DFT results

[r2SCAN+rVV10 shifted to the HSE06 gap] Cs2PbZn2Se4 (space group C2/m, monoclinic): theoretical optical absorption onset relative to Eg = 0.65 eV, absorption threshold for vertical transitions at α = 10 μm⁻¹ = 3.44 eV, α_dir(589 nm) = 0.00 per μm, ideal solar conversion efficiency of a 0.5 micron thick PV cell without phonon-assisted absorption = 6.8 %
[r2SCAN+rVV10] BaPtCl6 (space group R-3m, rhombohedral): me* (∥ ab) = 0.89 m_e, conduction-band effective mass along c = 0.50 m_e
[r2SCAN] AgAu4Sn (space group C2/m, monoclinic): formation enthalpy = 0.0 eV atom⁻¹
[r2SCAN] Mg8AuZn2 (space group Immm, orthorhombic): Au 5d electron count per atom (filled states) = 9.8, gold 5d band centre (filled states only, Fermi level at zero) = -5.21 eV, Zn 3d electron count per atom (filled states) = 10, zinc 3d band centre (filled states only, Fermi level at zero) = -7.57 eV
[r2SCAN] hilgardite-type Sr2B5O9Cl: C44 = 67.5 GPa, C55 = 58.2 GPa, C66 = 23.0 GPa
[r2SCAN+rVV10] GdTbO2Br2 (space group P4mm, tetragonal): M_tot (excl. Tb 4f) = 0.00 μB per formula unit
[r2SCAN] La3Fe4Ga4 (space group I-43m, cubic): DOS at EF = 0.47 per eV per atom
[r2SCAN] CaSiP2 (space group P41212, tetragonal): splitting of the top two valence bands = 0.00 eV